Calculated properties

When Pd₄PtSe (palladium platinum selenide) (space group C2/m, no. 12) is calculated with HSE06, the DOS within ~0.2 eV of EF is 0.527 states/eV per atom.

When Nb₄CN₃ (space group Cmmm, no. 65) is calculated with PBEsol, the DOS within ~0.2 eV of EF is 0.401 states/eV per atom.

We ran r2SCAN+rVV10 on niobium disulfide (space group R3̄m, no. 166) and found that its DOS within ~0.2 eV of EF is 0.618 states/eV per atom and its ⟨vF⟩ is 4.360 10⁵ m/s.

When the Co-Pt compound Co₃Pt₂ (space group P3̄m1, no. 164) (ε_biax = +1.5% in the (0001) plane) is calculated with AM05, the DOS within ~0.2 eV of EF is 1.065 states/eV per atom, the electron spin polarization in an energy window around EF is -39.84 % and the largest single-site spin moment (m_max) is 1.839 μ_B.

We ran SCAN+rVV10 on Ca₄AgO₅ (calcium silver oxide) (space group I4/m, no. 87) and found that its DOS within ~0.2 eV of EF is 0.485 states/eV per atom.

We ran optB88-vdW on the Cu-In-Bi compound Cu₂In₃Bi₂ (space group C2/m, no. 12) and found that its DOS within ~0.2 eV of EF is 0.373 states/eV per atom.

When the Mn-Pd compound Mn₅Pd (space group Amm2, no. 38) is calculated with v2-sregTM, the DOS within ~0.2 eV of EF is 1.268 states/eV per atom.

We ran r2SCAN on Sc₄SeTe₂ (space group R3̄m, no. 166) (ε_biax = +1% in the (112̄0) plane) and found that its DOS within ~0.2 eV of EF is 0.972 states/eV per atom.

We ran HSE06 on Nb₅Se₄ (niobium selenide) (space group I4/m, no. 87) (ε_biax = +1% in the (110) plane) and found that its DOS within ~0.2 eV of EF is 0.400 states/eV per atom.

We ran r2SCAN on the Ag-Zn-Ga compound Ag₆ZnGa (space group P6̄m2, no. 187) (under an applied pressure of 6 GPa) (remark: doubtful: the k-mesh, or the interpolation on it, may be too coarse) and found that its DOS within ~0.2 eV of EF is 0.269 states/eV per atom.

When epsilon-titanium monoxide is calculated with HSE06, the DOS within ~0.2 eV of EF is 0.063 states/eV per atom.

We ran N12 on Ti₄ZrC₄ (titanium zirconium carbide) (space group I4/m, no. 87) and found that its DOS within ~0.2 eV of EF is 0.299 states/eV per atom.